DFT results

Within BEEF-vdW against the same mixture relaxed again, Zr2NbGe2 in P4/mbm (compare: mixture) is found to have an energy in BEEF-vdW above the mixture of its competing phases of 15 meV per atom.
double perovskite IrMgLa₂O₆ was studied in PBEsol+U, of the electrons alone, at long wavelengths, where its birefringence equals 0.322 and its refractive index equals 2.562.
Within r2SCAN, the (001) surface plane of Sn₃Ni₂Ba₂Sb in No. 51 (slab: large) is found to have an adsorption energy of H by r2SCAN of -0.11 eV, an adsorption energy of CO by r2SCAN of -0.35 eV and an adsorption energy of H less that of CO by r2SCAN of 0.24 eV.
Ba3TiO5 in P4/ncc was studied in r2SCAN, where its electronic permittivity by r2SCAN equals 3.84.
Within r2SCAN, Ga₂S₃ in No. 141 is found to have a binding energy of a hydrogen-like donor of 33.6 meV, an orbital radius of a hydrogen-like donor of 13.5 Å and a static permittivity that screens a point charge of 15.7.
InLiN in No. 187 was studied in r2SCAN, where its formation energy equals -0.30 eV per atom.
Within HSE06, Sc₂Sr₃N₄ in No. 15 is found to have a computed least direct gap of 3.17 eV and a computed band gap with spin-orbit coupling of 3.05 eV.
Within r2SCAN, IrPt3Si2 in P-62m is found to have a volume of 14.4 Å³ per atom.
The (110) surface plane of B3 BeSe was studied in r2SCAN, where its ionization energy equals 6.22 eV.
GaZn₂SbN₄ in No. 164 was studied in r2SCAN+rVV10, where its bulk modulus equals 189 GPa.
Within r2SCAN, the (02-21) surface plane of Pd₁₀Mn₉Ge₈ in No. 160 is found to have a surface energy of 1.32 J/m².
The (011) surface plane of LiCl·H₂O in No. 51 was studied in r2SCAN+rVV10, where its ionization energy equals 6.68 eV.
Within the study of a defect (r2SCAN+rVV10, against HSE06's band edges, with one trapped carrier's self-interaction removed), Si on the P site in SnPbP₄N₈ in No. 160 is found to have a defect's formation energy in mid-gap, under the growth that favours it of 0.91 eV.
The (105) surface plane of CdCu₂Ge₅S₁₂ in No. 82 was studied in r2SCAN (remark: may be polar), where its surface energy equals 0.54 J/m².
Ta₂ZnO₆ in No. 162 was studied in G0W0 from r2SCAN (with r2SCAN's spin-orbit coupling added), where its computed least direct gap by G0W0 with spin-orbit coupling equals 5.46 eV and its computed excess of the least direct gap over the band gap by G0W0 with spin-orbit coupling equals 0.34 eV.
Within r2SCAN+rVV10, Ta₃CsTe₃ in No. 11 is found to have a bulk modulus of 29 GPa.
The (01-15) surface plane of In₅Tl₄NaSe₁₀ in No. 166 was studied in r2SCAN+rVV10, where its surface energy equals 0.51 J/m².
Within r2SCAN+rVV10, B1 LaTe is found to have a surface energy of the lowest termination of the easiest face of 0.58 J/m² and a work function of the lowest termination of the easiest face of 3.00 eV.
Within r2SCAN, the (001) surface plane of ReW₅KAsTe₇ in No. 1 (remark: on the K side of (001), C next to Re, H to As and Re) is found to have an energy of CH4's fragments side by side in r2SCAN of 0.40 eV.
Within r2SCAN, the (010) surface plane of NiCu₂Si in No. 11 (non-spin-polarized) is found to have a surface energy of 1.50 J/m².
Within r2SCAN, W₃₁N₄₈ in No. 162 is found to have a shear modulus of 180 GPa and a Young's modulus of 438 GPa.
Within r2SCAN+rVV10, NiZrGe half-Heusler is found to have a magnetic moment of 0.00 μB per atom.
Within r2SCAN, TiB4 in C2/m is found to have a formation energy of -0.38 eV per atom.
When RhAs (Pnma) is measured, the density is 9.72 g/cm³ (cherepanovite, natural mineral with minor Ru, Pt, Ni, calculated from X-ray cell). MnP-type RhAs was studied in LDA, where its density equals 9.84 g/cm³, its energy above competing phases equals -6 meV/atom and its states at Fermi level equals 0.46 per eV per atom.